{"formula": "hydroxylated monoclinic HfO₂(001) with 7.6×10¹⁴ cm⁻² bridging OH groups", "case": "reaction O-H* + Hf(NMe2)4 → O-Hf(NMe2)3* + HNMe2 (first ligand exchange), 1.06 nm² cell", "xc": "RPBE//r2SCAN+rVV10", "remark": "r2SCAN+rVV10 missed its lab check on barriers; a barrierless path may exist; a lower path may exist", "effective energy barrier including the desorption step (largest climb from any state to any later state) [eV]": 1.60}
{"formula": "SnF₄(001) surface", "case": "ligand transfer F* + Al(CH3)3 → CH3* + AlF(CH3)2, which hands CH3 to a top Sn atom (originally bonded to 6 F), 1.65 nm² cell", "xc": "r2SCAN+rVV10", "remark": "not checked against measurements", "reaction energy from the separated reactants to the separated products [eV]": -2.00, "reaction energy with products still adsorbed, relative to the separated reactants [eV]": -3.08, "E_des of the gaseous product [eV]": 1.09}
{"formula": "wurtzite aluminum nitride", "sg": "#186", "case": "Ti_Al–Hᵢ center, in its lowest form at each charge", "xc": "DFT (r2SCAN)", "remark": "not checked against measurements", "V_rel (q = -1, E_F = VBM) [Å3]": 8.4, "relaxation volume in charge state -1 with the Fermi level at the conduction band minimum [Å3]": 1.6, "dE_f/dε_∥ ((001) biaxial strain, tension positive, charge state -1, E_F = E_VBM) [meV/%]": -267, "strain sensitivity of the charged-state formation energy at the VBM, q = -1, uniaxial tensile stress along [100], signed per unit tensile strain [meV/%]": -95}
{"formula": "free-standing Hf₀.₅Zr₀.₅O₂ slab (parent phase: tetragonal P42/nmc, orientation: (001), cation layers: 6)", "case": "indexed on a 3.6 × 3.6 × 5.2 Å cell, Hf and Zr in alternate planes, with 2 H2O taken up on each face per 26 Å² cell", "xc": "HSE06 on r2SCAN+rVV10 geometries", "remark": "not checked against measurements", "E_rel of the parent crystal (reference: bulk monoclinic P21/c) [meV per cation]": 124.3}